* monoclinic Cu2FeO4 [Pm]: r2SCAN+U heat of formation -0.96 eV per atom